Calculated properties

monoclinic potassium scandium double tungstate (C2/m, No. 12) by r²SCAN with independent particles and HSE06's gap => Abbe number 27.9, spread of the onset of absorption between polarisations 0.15 eV, electronic permittivity by independent particles 4.49, limiting solar efficiency of a film 500 nm thick 0.0 %, absorption coefficient at 589 nm 0.00 per μm
monoclinic PbSc2Te4 (C2/m, No. 12) by hybrid DFT (HSE06) => calculated least direct gap 1.31 eV
tetragonal Ti2PtGa (P4/mmm, No. 123) by DFT (r2SCAN) => shear modulus 55 GPa, Young's modulus 148 GPa
triclinic Li6V2O7 (P-1, No. 2) by r²SCAN, at 300 K with vibrations => volume at 300 K with vibrations by r2SCAN 9.10 Å³ per atom
cubic Sm3InN (Pm-3m, No. 221) by linear response in r²SCAN => electron-phonon coupling λ 0.25
pyrite-type MgTe2 (Pa-3) by hybrid DFT (HSE06) => magnetic moment 0.00 μB/atom
hexagonal Sr4Zn3Si5 (P63/mmc, No. 194) by DFT (r2SCAN) => formation energy -0.51 eV/atom
monoclinic In2Ti2O7 (C2/m, No. 12) by DFT (r2SCAN) (remark: with a line 82% as strong at 157 cm⁻¹) => strongest Raman line between 120 and 400 cm⁻¹ 306 cm⁻¹
tetragonal La2Pd2In (P4/mbm, No. 127) by DFT-PBEsol => phonon-limited resistivity at 300 K along the best direction 47.73 μΩ cm, ratio of the highest to the lowest resistivity by direction 1.18, phonon-limited resistivity at 77 K by Ziman's formula 11.36 μΩ cm, rise of the phonon-limited resistivity with temperature at 300 K 0.343 % per K, Drude lifetime of the electrons at 300 K 8.3 fs, plasma energy in PBEsol 3.33 eV
orthorhombic lanthanum scandium oxide by a photodiode's simulation (drift-diffusion, with HSE06's gap and AMSET on r²SCAN's bands) => photodiode bandwidth 1.43 GHz, bandwidth-efficiency product 1.43 GHz, saturation current density 358.2 A/cm², quantum efficiency at 193 nm 100 %
MgCd2Te3 (Imm2) by hybrid DFT (HSE06) => calculated band gap 2.06 eV
hexagonal antiperovskite Ba3SbN by BSE on r²SCAN => linear dichroism of the N K edge 0.96 Mb, depth of the N K edge's first peak under the conduction band by the Bethe-Salpeter equation -0.8 eV
pyrochlore Y2Mn2O7 by r²SCAN+U => density 5.45 g/cm³, energy above competing phases -53 meV/atom
Sr2AgIn3 (Cm) by DFT (r2SCAN) => magnetic moment 0.00 μB/atom
wurtzite zinc monoxide (P63mc, No. 186) by r²SCANh => formation energy -1.67 eV/atom [experimental value: formation enthalpy -351 kJ/mol (hexagonal, 298 K)]
Sc3BO6 (Pnma) by a fit to the RPA's screening (on r²SCAN's bands) => inverse range of the screening 1.46 Å⁻¹
monoclinic HfZr2C2 (C2/c, No. 15) by the bands' velocities (r²SCAN, with PBEsol's spin-orbit correction) => plasma energy in r2SCAN, with any correction for spin-orbit coupling 3.66 eV
trigonal Ca3Au2Bi(01-11) slab (P-3m1, No. 164) by r²SCAN+rVV10 => surface energy 0.74 J/m2
Ca2MgSi2O7 (P-421m) by a fit to the RPA's screening (on r²SCAN's bands) => inverse range of the screening 1.41 Å⁻¹
tetragonal Sm2Bi2Ti3O12 (I4/mmm, No. 139) by DFT (r2SCAN) => density 7.45 g/cm³, energy above competing phases 35 meV/atom
orthorhombic ZrSnO4 (Cmmm, No. 65) by HSE06+D3 => calculated least direct gap 4.08 eV, density 6.21 g/cm³, energy above competing phases 49 meV/atom
wurtzite beryllium selenide by DFT (r2SCAN) => volume 17.2 Å³/atom
trigonal NdPa2O6 (P-3m1, No. 164) by rev-vdW-DF2 (remark: 4f moments left out; the magnetic order is undecided) => magnetic moment 0.00 μB/atom
tetragonal Bi2CdO2Se2 (P-4m2, No. 115), temperature: 900, bands: hse06, carriers: electrons, doping: 19 by strained cells' levels (r²SCAN, without spin-orbit coupling) => electrons' deformation potential 1.9 eV
monoclinic HfSnO4 (P2/c, No. 13), temperature: 600, bands: hse06, carriers: electrons, doping: 19 by AMSET without the carriers' screening of phonons (r²SCAN's bands fitted to HSE06's, with spin-orbit coupling) => mobility of electrons at 600 K by AMSET 16 cm²/(V s), mobility of electrons at 600 K by AMSET along the second-best axis 19 cm²/(V s), share of polar phonons in the pure crystal's scattering of electrons at 600 K 97 %, rate at which polar phonons scatter electrons in the pure crystal at 600 K 209.4 per ps, mobility with 10¹⁹ electrons per cm³ at 600 K by AMSET 13 cm²/(V s), conductivity with 10¹⁹ electrons per cm³ at 600 K by AMSET 21 S/cm
orthorhombic Ir2Si (Pnma, No. 62) by DFT (r2SCAN) => spin polarisation of the current, negative for the minority spin 0.00 %, lowest plasma frequency of any direction 2.72 eV, highest plasma frequency of any direction 3.43 eV, resistivity times mean free path 17.8 10⁻¹⁶ Ω m², resistivity times mean free path, along the best axis 15.4 10⁻¹⁶ Ω m², resistivity times mean free path, along the worst axis 24.5 10⁻¹⁶ Ω m²
hexagonal NaNbS2 (P63/mmc, No. 194) by hybrid DFT (HSE06) => calculated band gap 1.11 eV
tetragonal Ca7Sb3N2 (I4/mmm, No. 139) by DFT (r2SCAN) => formation energy -1.24 eV/atom
rhombohedral Sc3GaO6 (R-3, No. 148) by DD-RSH-CAM with spin-orbit coupling => calculated band gap 7.82 eV
orthorhombic Cs2Cd3Te4 (Ibam, No. 72) by r²SCAN+rVV10 => lattice thermal conductivity along a at 300 K by the Boltzmann equation in r2SCAN 0.56 W/(m K), lattice thermal conductivity along b at 300 K by the Boltzmann equation in r2SCAN 0.59 W/(m K), lattice thermal conductivity along c at 300 K by the Boltzmann equation in r2SCAN 0.44 W/(m K), free path beyond which half of the heat is carried at 300 K by the Boltzmann equation in r2SCAN 12.4 nm, mean lattice thermal conductivity with one isotope of each element at 300 K by the Boltzmann equation in r2SCAN 0.53 W/(m K), share of the heat-carrying phonons' scattering that is by four-phonon collisions at 300 K by the Boltzmann equation in r2SCAN 14.0 %
monoclinic Zn3Te2Se (Cc, No. 9) by hybrid DFT (HSE06) => calculated band gap 2.16 eV
tetragonal Ag2InGaTe4 (I-4, No. 82) by phonons at Γ and the response to a field (r²SCAN+rVV10) => static permittivity, as AMSET was given it 12.1, polar phonon's effective energy 21 meV